Computed values

Formula; Symmetry; System; Method; Remark; Result; observed
AlB6As7; R3; -; GFN1-xTB (tight binding); -; computed electronic band gap 1.07 eV; -
CoTi3Cu4; P4mm; -; PBEsol; -; "589 nm reflectivity 62.69 %; RI at 589 nm 2.672; Im(ñ) at 589 nm 3.894; RI at 193 nm 1.067; Im(ñ) at 193 nm 1.987"; -
Ti4AgAl5; P4/mmm; -; MS1; -; DOS within ~0.2 eV of E_F 0.628 states/eV per atom; -
Sr2RuPd3Ga4; P-4m2; -; PBEsol; -; formation energy per atom -0.62 eV atom⁻¹; -
MgAg2ZrSe4; I-4; -; rMS-RPBEl; -; harmonic mean of the directional hole effective masses 1.158 m₀; -
Nb8Sn3AuC4; Imm2; -; r2SCAN+SOC; -; computed electronic band gap 0.00 eV; -
ordered TaPtS3Te0.5Se0.5; Cm; -; HSEsol; -; computed electronic band gap 0.00 eV; -
ordered K0.25Rb0.75LiTe; I4mm; biaxially strained by -1.5% in the (001) plane; LDA; -; V/N 28.7 A^3/atom; -
Cs2KMoBr6; Fm-3m; -; HSE06; -; magnetic moment 0.30 μ_B/atom; -
ordered Ge0.875Si0.125; Cm; +0.75% uniaxial deformation along [100]; LDA; -; "energy relative to the unstrained structure 0.516 meV/atom; σ (uniaxial, tension positive) 1.048 GPa"; -
Y3AlO6; R3; 12 GPa; r²SCAN; -; V/N 11.7 A^3/atom; -
K2MnBr4; I4/mmm; in the Rb2MnBr4 lattice; DD-RSH-CAM; -; largest local magnetic moment (spin contribution) 4.696 μB; -
Sn4PbCdSe6; C2/m; -; TPSS; -; V/N 27.3 A^3/atom; -
TaCoAgAl; F-43m; -; r²SCAN; -; "ρ_calc 10.53 g/cm3; average nearest-neighbour interatomic distance 2.678 Å; lattice constant a 6.184 Å; average of the 8 shortest interatomic distances from the Co site 2.678 Å"; -
NiPt3; P4/nmm; -; PBEsol; -; magnetic moment 0.20 μ_B/atom; -
InCdGaF6; P312; -; PET-MAD-S 1.6 (machine-learned potential); -; bulk modulus K 36 GPa; -
Ti2W3O12; Pbcn; in the In2W3O12 lattice; PBEsol; -; "DOS within ~0.4 eV of E_F 0.380 states/eV per atom; spin polarization around the Fermi energy 67.10 %; largest local magnetic moment (spin contribution) 0.606 μB"; -
ordered MgS0.5Se0.5; I-42d; -; r²SCAN; -; "C33 69.74 GPa; C44 29.31 GPa; Poisson's ratio ν_H in the Hill approximation 0.342; isotropic aggregate V_P 5.471 km/s; aggregate shear-wave velocity V_S 2.680 km/s; elastic Debye temperature θ_D 309.4 K"; -
Co3CuInBi; P3m1; -; PET-OMat-S (machine-learned potential); -; "Hill-averaged shear modulus G_H 26.63 GPa; Young's modulus (Voigt–Reuss–Hill average) 74.48 GPa; C11 183.5 GPa; C12 103.9 GPa; C13 83.89 GPa; C33 187.9 GPa"; -
Li2GeSe3; Cm; -; PBEsol; doubtful: differences from other cells or methods may come from unequal k-meshes, smearings or other settings; "Hill-averaged shear modulus G_H 6.65 GPa; Young's modulus (Voigt–Reuss–Hill average) 18.16 GPa"; -
LaFeIrAsP; C222; -; HSE06; -; formation energy per atom -0.72 eV atom⁻¹; -
Hf3Ta4N7; C2/m; -; vdW-DF-C09; -; V/N 11.0 A^3/atom; -
MnFe3PdNi3; Imm2; -; optPBE-vdW; -; magnetic moment 1.60 μ_B/atom; -
Mg2HfBiO6; R3; -; rMS-RPBEl; doubtful: the average over energy may be far from the value at the Fermi level itself, and can even change the other way; DOS within ~0.2 eV of E_F 0.478 states/eV per atom; -
GaBiSe2Te; P3m1; -; mBEEF; -; DOS within ~0.2 eV of E_F 0.048 states/eV per atom; -
TaMoCo4Al2; P4/mmm; (001) plane strained biaxially by +1.5%, remaining dimensions unchanged; PBEsol; -; magnetic moment 0.57 μ_B/atom; -
UPt4Au; F-43m; -; WC; -; computed electronic band gap 0.00 eV; band gap 0 eV (a metal, no gap)
Cr2Hf2C3; R3m; biaxially strained by +1% in the (10-10) plane; r²SCAN; -; V/N 11.6 A^3/atom; -
Cr2CdC; Cm; magnetic ordering: UUD; PBEsol; -; V/N 12.0 A^3/atom; -
Sc5BiSe4; Immm; -; r²SCAN; -; bulk modulus K 81 GPa; -
AgCrTeF2; P4/mmm; spiral magnetic structure, 120° turn angle; PBEsol; -; "DOS within ~0.4 eV of E_F 0.324 states/eV per atom; largest local magnetic moment (spin contribution) 3.170 μB"; -
Y5ScNi2Zn4; C2/m; -; MS-PBEl; -; DOS within ~0.4 eV of E_F 0.663 states/eV per atom; -